According to r²SCAN on HSE06 geometries, an Os-for-Ga substitution in IGZO (P2/m, monoclinic) (Ga and Zn ordered in rows, charge +3, spin 1, about Cs symmetry, nucleus: Zn with 4 O at 1.91 to 2.10 Å, 3.32 Å from the atom with the most spin, mean of 2 alike) (remark: the isotropic part lacks core polarization) has an isotropic hyperfine coupling constant of ⁶⁷Zn of 3.43 MHz and an axial component (A∥ − A_iso)/2 of the ⁶⁷Zn hyperfine tensor of 0.32 MHz.
According to r²SCAN on HSE06 geometries, a N-for-O substitution in wurtzite zinc oxide (P63mc, hexagonal) (charge 0, spin 1/2, about Cs symmetry, nucleus: Zn with 3 O at 1.95 to 1.99 Å and 1 N at 1.98 Å, 1.98 Å from the atom with the most spin, mean of 2 alike) (remark: its structure isn't quite that of the measured centre; the isotropic part lacks core polarization) has an isotropic hyperfine coupling constant of ⁶⁷Zn of -9.42 MHz and an axial component (A∥ − A_iso)/2 of the ⁶⁷Zn hyperfine tensor of 5.71 MHz.